Compound, Symmetry, System, Functional, Remark, Result
a-InGaO (In:Ga = 1:5), -, "O atom (neighbours Ga at 1.86 Å (which has 4 O), Ga at 1.93 Å (4 O), Ga at 1.94 Å (4 O); 2.1 Å from the defect) at an O vacancy (charge +2; the missing O was bonded to 3 Ga; nearest metals Ga at 2.0 Å, Ga at 2.2 Å, Ga at 2.3 Å, Ga at 3.2 Å and Ga at 3.9 Å)", r2SCAN ΔSCF, "not checked against measurements; a learned potential made the glass; without the cell's charged background, about 0.2 eV higher per unit of positive charge", "O 1s chemical shift in binding energy, referenced to the average of all O sites in the defect-free film 0.89 eV"
"a-InGaZnO4 (low density, 5.24 g/cc)", -, "O atom (neighbours Zn at 1.94 Å (which has 4 O), Zn at 2.05 Å (4 O), In at 2.11 Å (4 O), In at 2.41 Å (6 O)), defect-free, quenched sample 4", LAK ΔSCF on r2SCAN geometries, not checked against measurements; a learned potential made the glass, "O 1s chemical shift in binding energy, referenced to the average of all O sites in the defect-free film 0.11 eV"
(101) surface of α-cristobalite SiO2 with a single-silanol density of 4.9 nm⁻², -, "O atom (bonded to C and Al) of intact adsorbed Al(OMe)3, coverage 0.61 per nm²", PBEsol ΔSCF on r2SCAN+rVV10 geometries, not checked against measurements, core-level O 1s binding-energy shift (relative to O bonded to C and Al in gaseous Al(OMe)3) -0.82 eV
bare Ru(0001) surface, -, "O atom (bonded to C and Hf, and to Ru of the surface; one of 3 alike) of intact adsorbed Hf(OMe)4, coverage 0.99 per nm²", RPBE ΔSCF on r2SCAN+rVV10 geometries, not checked against measurements, "core-level O 1s binding-energy shift (relative to O bonded to C and Hf in gaseous Hf(OMe)4, after adding the adsorbate-free surface's work function) -0.79 eV"
argutite (GeO2), -, "pair made of nitrogen incorporated on the oxygen sublattice and an oxygen-site vacancy, charge -1, atom: O with 3 Ge at 1.83 to 1.91 Å, 2.5 Å from the defect", PBEsol ΔSCF on r2SCAN geometries, such values missed their lab check, O 1s core-level shift relative to the perfect crystal -0.83 eV
bare Rh(111) surface, -, "O atom (bonded to H and C) of intact adsorbed acetic acid, coverage 1.01 per nm²", RPBE ΔSCF on r2SCAN+rVV10 geometries, not checked against measurements, "oxygen 1s binding energy plus the work function of the adsorbate-free surface, relative to the 1s binding energy of oxygen bonded to hydrogen and carbon in AcOH vapor -2.01 eV"
a-InZnO (In:Zn = 2:1), -, "O atom (of a hydroxyl; neighbours In at 2.18 Å (which has 5 O), In at 2.30 Å (6 O), In at 2.63 Å (6 O); H at 0.978 Å; 0.98 Å from the defect) at interstitial H (charge +1; as a hydroxyl; nearest metals Zn at 2.7 Å, In at 2.7 Å, In at 2.9 Å, Zn at 3.0 Å and In at 3.2 Å)", LAK ΔSCF on r2SCAN geometries, "a learned potential made the glass; without the cell's charged background, about 0.2 eV higher per unit of positive charge", "O 1s chemical shift in binding energy, referenced to the average of all O sites in the defect-free film 1.58 eV"
amorphous HfO2 on amorphous InGaZnO4, -, O atom (bonded to 1 H at 0.97 Å and 2 Hf at 2.23 to 2.25 Å; bonded to the added H; at the interface) at interstitial H (charge +1; 0.4 Å into the amorphous HfO2 from the interface) in a stack, r2SCAN ΔSCF on HSE06 geometries, atoms' shifts narrowly missed their lab check; one small model of the interface; includes a wider rearrangement of the stack, "E_B(O 1s, with defect) − E_B(O 1s, same atom without defect) 1.56 eV"
a-InZnO (In:Zn = 5:1), -, "O atom (neighbours Zn at 2.01 Å (which has 4 O), In at 2.09 Å (6 O), In at 2.13 Å (6 O), In at 2.35 Å (6 O)), defect-free, quenched sample 1", r2SCAN ΔSCF, not checked against measurements; a learned potential made the glass, "O 1s chemical shift in binding energy, referenced to the average of all O sites in the defect-free film 0.11 eV"
In2O3 in the amorphous phase, -, "O atom (of a hydroxyl; neighbours In at 2.27 Å (which has 6 O), In at 2.33 Å (6 O); H at 0.978 Å; 0.98 Å from the defect) at interstitial H (charge +1; as a hydroxyl; nearest metals In at 2.6 Å, In at 2.8 Å, In at 2.9 Å, In at 3.2 Å and In at 3.3 Å)", LAK ΔSCF on r2SCAN geometries, "a learned potential made the glass; without the cell's charged background, about 0.2 eV higher per unit of positive charge", "O 1s chemical shift in binding energy, referenced to the average of all O sites in the defect-free film 1.67 eV"
amorphous In-Ga-Zn-O (In:Ga:Zn = 1:3:2), -, "O atom (neighbours Ga at 1.80 Å (which has 4 O), Ga at 1.82 Å (3 O), In at 2.16 Å (6 O); 2.61 Å from the defect) at an O vacancy holding one H (charge +1; as H on metal; the missing O was bonded to 1 In and 2 Ga; nearest metals Ga at 1.9 Å, Ga at 1.9 Å, In at 2.7 Å, Zn at 3.4 Å and In at 3.5 Å)", HSE06 ΔSCF on r2SCAN geometries, "not checked against measurements; a learned potential made the glass; without the cell's charged background, about 0.2 eV higher per unit of positive charge", "O 1s chemical shift in binding energy, referenced to the average of all O sites in the defect-free film 0.32 eV"
a-InGaO (In:Ga = 2:1), -, "O atom (neighbours Ga at 1.90 Å (which has 5 O), Ga at 1.99 Å (4 O), In at 2.13 Å (6 O), In at 2.43 Å (6 O); 2.79 Å from the defect) at an O vacancy (charge +2; the missing O was bonded to 1 In and 2 Ga; nearest metals Ga at 2.3 Å, Ga at 2.4 Å, In at 2.4 Å, Ga at 3.1 Å and Ga at 3.1 Å)", r2SCAN ΔSCF, "not checked against measurements; a learned potential made the glass; the structure isn't a minimum in HSE06; includes a lasting rearrangement of the glass; without the cell's charged background, about 0.2 eV higher per unit of positive charge", "O 1s chemical shift in binding energy, referenced to the average of all O sites in the defect-free film 0.56 eV"
nitrided SiO2 on Si(001), -, O atom (bonded to 2 Si at 1.61 to 1.64 Å with an angle of 152°; 2.0 Å from the defect's centre; 5.5 Å into the amorphous SiO2 from the interface) at a Si dangling bond (backed by three O) with added F (charge 0; 5.6 Å into the amorphous SiO2 from the interface) in a stack, HSE06 ΔSCF, atoms' shifts narrowly missed their lab check; one small model of the interface, "E_B(O 1s, with defect) − E_B(O 1s, same atom without defect) 0.37 eV"
beta-Ga2O3, C2/m, "Y on Ga's site, charge 0, on the Ga site with 6 O at 1.94 to 2.07 Å, atom: O with 2 Ga at 1.82 Å and 1 Y at 2.14 Å, 2.1 Å from the defect", HSE06 ΔSCF on r2SCAN geometries, such values missed their lab check, ΔE_B(O 1s) relative to the same site in the perfect lattice -0.31 eV; O 1s core-level binding energy shift relative to the average over O sites in the perfect crystal -0.18 eV
amorphous In-Ga-Zn oxide (In:Ga:Zn = 4:2:3), -, "O atom (neighbours In at 2.10 Å (which has 6 O), In at 2.15 Å (5 O), In at 2.27 Å (6 O), In at 2.28 Å (5 O); 2.4 Å from the defect) at interstitial H (charge -1; as H on metal; nearest metals In at 1.8 Å, In at 2.0 Å, Ga at 2.1 Å, In at 2.6 Å and In at 3.5 Å)", r2SCAN ΔSCF, "not checked against measurements; a learned potential made the glass; usually not the lowest form at this charge; without the cell's charged background, about 0.2 eV higher per unit of positive charge", "O 1s chemical shift in binding energy, referenced to the average of all O sites in the defect-free film -0.54 eV"
pristine TiN (100) facet, -, "O atom (bonded to H and C; donating an H bond to N) of intact adsorbed acetic acid, coverage 0.86 per nm²", PBEsol ΔSCF on r2SCAN+rVV10 geometries, not checked against measurements; the hole is probably overscreened in this small cell, "oxygen 1s binding energy plus the work function of the adsorbate-free surface, relative to the 1s binding energy of oxygen bonded to hydrogen and carbon in AcOH vapor -3.61 eV"
HfZrO4 (hafnium zirconium oxide), Pc, "pair made of a zirconium-site vacancy and an interstitial hydrogen atom, polar orthorhombic phase, Hf and Zr in alternate (001) planes, charge -1, atom: O with 1 H at 0.98 Å and 2 Hf at 2.09 to 2.15 Å, 1.0 Å from the defect", PBEsol ΔSCF on r2SCAN geometries, such values missed their lab check, ΔE_B(O 1s) relative to the same site in the perfect lattice 1.22 eV; O 1s core-level binding energy shift relative to the average over O sites in the perfect crystal 0.99 eV
"Si(100)-(2×1), with one OH and one H on each dimer, and every OH on the same side of the row", -, "O atom (in a molecule with no bond to the surface; bonded to H and C; accepting an H bond from O, donating an H bond to O) of intact adsorbed iPrOH, coverage 0.85 per nm²", r2SCAN ΔSCF on r2SCAN+rVV10 geometries, not checked against measurements, core-level O 1s binding-energy shift (relative to O bonded to H and C in gaseous iPrOH) -1.50 eV; initial-state part of the O 1s shift (relative to O bonded to H and C in gaseous iPrOH) 0.26 eV; final-state (screening) part of the O 1s shift (relative to O bonded to H and C in gaseous iPrOH) -1.76 eV
all-amorphous Al2O3-on-In3GaZn2O8 stack, -, O atom (bonded to 2 Al at 1.71 to 1.73 Å and 1 In at 2.24 Å; 0.6 Å into the amorphous In3GaZn2O8 from the interface) in a stack, PBEsol ΔSCF on HSE06 geometries, atoms' shifts narrowly missed their lab check; one small model of the interface, "O 1s XPS peak shift towards higher binding energy from the average position inside the amorphous In3GaZn2O8 0.19 eV; O 1s XPS shift (initial-state part, referenced to the average peak position inside the amorphous In3GaZn2O8 film) -0.86 eV; electronic relaxation contribution to the O 1s BE shift from the average over interior oxygen atoms of the amorphous In3GaZn2O8 1.05 eV"
amorphous HfO2 on amorphous InGaZn4O7, -, "O atom (bonded to 2 Zn at 2.02 to 2.12 Å, 1 Hf at 2.10 Å and 1 In at 2.34 Å; 2.7 Å from the defect's centre; 1.0 Å into the amorphous InGaZn4O7 from the interface) at an O vacancy with added F (charge +1; 0.3 Å into the amorphous InGaZn4O7 from the interface) in a stack", HSE06 ΔSCF, atoms' shifts narrowly missed their lab check; one small model of the interface, E_B − ⟨E_B⟩ for O 1s (average taken inside the amorphous InGaZn4O7 without the defect) -0.56 eV
a-GaZnO (Ga:Zn = 1:5), -, "O atom (neighbours Ga at 1.82 Å (which has 4 O), Ga at 1.92 Å (4 O), Zn at 2.08 Å (4 O), Zn at 2.30 Å (3 O); 2.85 Å from the defect) at interstitial H (charge -1; as H on metal; nearest metals Zn at 1.6 Å, Zn at 2.7 Å, Zn at 2.8 Å, Zn at 3.0 Å and Zn at 3.2 Å)", LAK ΔSCF on r2SCAN geometries, "not checked against measurements; a learned potential made the glass; usually not the lowest form at this charge; includes a lasting rearrangement of the glass; without the cell's charged background, about 0.2 eV higher per unit of positive charge", "O 1s chemical shift in binding energy, referenced to the average of all O sites in the defect-free film 0.72 eV"
bare Al(111) surface, -, "O atom (in CO; bonded to C) of the adsorbed product of the step Ru(dmbd)(CO)3 → Ru(dmbd)(CO)2* + CO* (dmbd = 2,3-dimethylbutadiene), coverage 0.91 per nm²", RPBE ΔSCF on r2SCAN+rVV10 geometries, not checked against measurements; the product may have lower forms, "O 1s core-level shift relative to O bonded to C in gas-phase Ru(dmbd)(CO)3, with the work function of the adsorbate-free surface added -2.52 eV"
TiN(001)/a-Al2O3/TiN(001) stack with 5.2 extra O atoms per nm², -, O atom (bonded to 3 Al at 1.78 to 1.82 Å; 2.7 Å from the defect's centre; 3.8 Å into the amorphous Al2O3 from the electrode's outer plane) at an O vacancy (3.9 Å into the amorphous Al2O3 from the electrode's outer plane) in a stack, r2SCAN ΔSCF, "atoms' shifts narrowly missed their lab check; one small model of the interface; the stack has a lower, rebuilt form", "E_B(O 1s, with defect) − E_B(O 1s, same atom without defect) 0.76 eV"